Computed values

- A15 Cr3Ir: DFT-r2SCAN Cr 3d partial density of states at the Fermi level per eV per Cr atom 0.92, Ir 5d partial density of states at the Fermi level per eV per Ir atom 0.65
- Ti4AuSiC2 in P-6m2, #187: DFT-r2SCAN avg. Bader charge (Ti) 1.56 e, avg. Bader charge (Au) -1.12 e, avg. Bader charge (Si) -1.08 e, avg. Bader charge (C) -2.02 e
- HfTa5C4 in C2/m, #12: DFT-r2SCAN shear modulus 136 GPa, Young's modulus 348 GPa, negative ratio of transverse to axial strain 0.28, crystal density 14.3 g/cm3, bulk modulus of elasticity 263 GPa, universal anisotropic index 0.32
- GaAl2CrS6 in C2/c: r²SCAN + SOC MCA constant 0.014 MJ/m³, E_MAE 0.017 meV per magnetic atom, spin-only magnetisation 0.18 T
- Cs2TiBr4Cl2 in C2/m, #12: DFT-HSE06 theoretical direct band gap 2.78 eV, theoretical E_gap with SO coupling 2.72 eV
- U4Ru7Ge6 in Im-3m, #229: DFT-r2SCAN uranium 6d occupation number per atom 2.8, DOS-weighted average of E − EF over occupied U 6d states -3.53 eV, uranium 5f occupation number per atom 2.9, DOS-weighted average of E − EF over occupied U 5f states -0.94 eV, ruthenium 4d occupation number per atom 7.2, DOS-weighted average of E − EF over occupied Ru 4d states -2.65 eV
- HgCdTe2 in P3m1: r²SCAN+rVV10 11 component of the elastic stiffness tensor in Voigt notation 60.8 GPa, 12 component of the elastic stiffness tensor in Voigt notation 36.8 GPa, 13 component of the elastic stiffness tensor in Voigt notation 28.9 GPa, 33 component of the elastic stiffness tensor in Voigt notation 72.7 GPa, 44 component of the elastic stiffness tensor in Voigt notation 10.7 GPa, 14 component of the elastic stiffness tensor in Voigt notation 0.2 GPa
- K2IrAgH6 in P-3m1, #164: DFT-r2SCAN formation energy per atom -0.34 eV/atom
- La3Ir2PtZn3 in P-62m, #189: DFT-r2SCAN volume per atom 21.1 A^3/atom
- Sb5(PO4)6 in P1: DFT-HSE06 highest Sb on-site moment magnitude within atom-centered spheres 0.17 Bohr magnetons, highest O on-site moment magnitude within atom-centered spheres 0.10 Bohr magnetons
- Fe2Rh5Cu in I4/mmm, #139: DFT-r2SCAN mean Bader atomic volume of iron 10.1 Å^3, mean Bader atomic volume of rhodium 15.0 Å^3, mean Bader atomic volume of copper 11.2 Å^3
- CaCuZn in C2/m: DFT-r2SCAN plasma energy ħω_p 4.86 eV, vF,rms 5.78 ×10⁵ m/s, ρ0 × λ 13.0 ×10⁻¹⁶ Ω m², minimum plasma energy ħω_p 4.01 eV, largest principal plasma frequency 5.99 eV, ρλ product along the best axis 9.24 ×10⁻¹⁶ Ω m²
- Ti5NiSn2 in Pm, #6: DFT-r2SCAN tin 5p occupation number per atom 3.3, DOS-weighted average of E − EF over occupied Sn 5p states -3.19 eV
- NaTl2NpCl6 in C2/m: r²SCAN+U mean Bader atomic volume of sodium 9.1 Å^3, mean Bader atomic volume of thallium 34.6 Å^3, mean Bader atomic volume of neptunium 20.8 Å^3, mean Bader atomic volume of chlorine 34.2 Å^3
- Ag2Au2Ga in Cmcm, #63: DFT-r2SCAN silver 4d occupation number per atom 9.8, DOS-weighted average of E − EF over occupied Ag 4d states -4.76 eV, gold 5d occupation number per atom 9.7, DOS-weighted average of E − EF over occupied Au 5d states -4.65 eV, gallium 4s occupation number per atom 1.5, DOS-weighted average of E − EF over occupied Ga 4s states -6.48 eV
- Zr6ON in R32, #155: DFT-r2SCAN plasma energy ħω_p 1.88 eV, vF,rms 1.81 ×10⁵ m/s, ρ0 × λ 27.0 ×10⁻¹⁶ Ω m², minimum plasma energy ħω_p 1.75 eV, largest principal plasma frequency 1.94 eV, ρλ product along the best axis 25.1 ×10⁻¹⁶ Ω m²
- Pd3CrTe8 in C2/m, #12: r²SCAN+rVV10 volume per atom 25.0 A^3/atom
- Ca11AlAs9 in Iba2, #45: DFT-r2SCAN mean Bader atomic volume of calcium 14.6 Å^3, mean Bader atomic volume of aluminum 8.7 Å^3, mean Bader atomic volume of arsenic 38.7 Å^3
- CaLa4Zn5 in P4/mmm, #123: DFT-r2SCAN maximum ρλ over the transport axes 24.7 ×10⁻¹⁶ Ω m², spin polarisation of the current 0.0 %
- Ba6PtIn2O in Fm-3m, #225: DFT-r2SCAN electronic density of states at the Fermi level N(EF) 0.52 per eV per atom
- Li4SmY3S8 in R-3m: DFT-r2SCAN ab-plane effective electron mass 0.50 m0, conduction-band effective mass along c 0.61 m0
- KP4N7 in Pmn21, #31: DFT-r2SCAN formation energy per atom -0.64 eV/atom
- AlB12H12 in P-1: DFT-HSE06 highest Al on-site moment magnitude within atom-centered spheres 0.15 Bohr magnetons
- rock-salt YbTe: r²SCAN+rVV10 interband ε2 at 3 eV 2.6, interband ε2 at 5 eV 9.0
- TlGeSbO6 in P-31c, #163: DFT-r2SCAN main component Vzz of the EFG tensor at Tl -3.41 ×10²¹ V/m², ηQ(Tl) 0.00, main component Vzz of the EFG tensor at Ge 1.83 ×10²¹ V/m², ηQ(Ge) 0.00, abs(CQ) for Ge 8.67 MHz, highest nuclear quadrupole resonance frequency of germanium 1.45 MHz
- ZrGa2Al3 in C2/c: DFT-r2SCAN CIELAB lightness L* 83, colour parameter a* 0.00, b* -1, chroma in the CIE L*a*b* colour space 1
- LiUCl5 in C2/c, #15: DFT-HSE06 theoretical direct band gap 3.23 eV
- RbAgPdF5 in Imma: DFT-HSE06 highest Ag on-site moment magnitude within atom-centered spheres 0.49 Bohr magnetons, highest Pd on-site moment magnitude within atom-centered spheres 0.19 Bohr magnetons, highest F on-site moment magnitude within atom-centered spheres 0.17 Bohr magnetons
- NaFeIn2F6 in Fm-3m, #225: r²SCAN+U theoretical direct band gap 2.17 eV
- NpBe2Si2 in P4/nmm, #129: DFT-r2SCAN volume per atom 14.3 A^3/atom
- C24H38Br2NiO2P2 in P-1, #2: r²SCAN+rVV10 shear modulus 5.7 GPa, Young's modulus 14.7 GPa, negative ratio of transverse to axial strain 0.30, crystal density 1.69 g/cm3, bulk modulus of elasticity 11.4 GPa, universal anisotropic index 1.2
- Ag4AuSn in Amm2, #38: DFT-r2SCAN density of states at the Fermi level with spin-orbit coupling 0.25 per eV per atom